{"compound": "β′-AgZn", "space_group": "Pm-3m, No. 221", "method": "LDA (VWN)", "density of states within about 0.2 eV of the Fermi level [states/eV per atom]": 0.240}
{"compound": "rutile NbO2", "space_group": "P4_2/mnm, No. 136", "method": "LDA", "density of states within about 0.2 eV of the Fermi level [states/eV per atom]": 0.533}
{"compound": "GeBiInTe4", "system": "2D sheet, +2.4% uniaxial strain along the shortest lattice vector, other dimensions fixed", "method": "PBE", "energy relative to the unstrained cell [meV/atom]": 1.790, "uniaxial stress, positive in tension [N/m]": 1.104}
{"compound": "trigonal Co2NI", "space_group": "P3m1, No. 156", "method": "PET-OMat-S (machine-learned potential)", "lowest optical phonon at the zone centre (negative if imaginary) [cm⁻¹]": 95.07}
{"compound": "SiGa", "space_group": "I-4m2", "method": "LDA+SOC", "remark": "doubtful: it includes the strain energy of another functional's geometry", "energy of formation [eV/atom]": 0.21}
{"compound": "InAl11", "space_group": "Amm2", "method": "r2SCAN", "density of states within about 0.4 eV of the Fermi level [states/eV per atom]": 0.371}
{"compound": "cubic NbN", "method": "LAK", "density of states within about 0.2 eV of the Fermi level [states/eV per atom]": 0.461, "mean Fermi velocity [10⁵ m/s]": 8.721}
{"compound": "monoclinic Ni2PdTiSi4", "space_group": "Pm, No. 6", "system": "+5.4% [001]/[010] shear strain", "method": "PBEsol", "mean distance to the nearest neighbour [Å]": 2.374, "shortest distance from Ni to its first shell of neighbours [Å]": 2.326, "longest distance from Ni to its first shell of neighbours [Å]": 3.001}
{"compound": "Cu2ZrP2", "space_group": "P-3m1", "system": "-2.4% uniaxial strain along [0001]", "method": "PBEsol", "density of states within about 0.2 eV of the Fermi level [states/eV per atom]": 0.133, "energy relative to the unstrained cell [meV/atom]": 5.580}
{"compound": "tetragonal ordered NiZnP0.5As0.5", "space_group": "P4mm, No. 99", "method": "PBE", "energy of formation [eV/atom]": -0.09}
{"compound": "3R-MoSe2", "space_group": "R3m", "method": "HSE06@PBE", "calculated smallest direct gap [eV]": 1.963, "experimental value": "MoSe2 (2H, P63/mmc): smallest direct gap 1.6 eV"}
{"compound": "orthorhombic MoNb", "space_group": "Cmmm, No. 65", "method": "PBEsol", "density of states within about 0.2 eV of the Fermi level [states/eV per atom]": 0.615, "mean Fermi velocity [10⁵ m/s]": 7.810}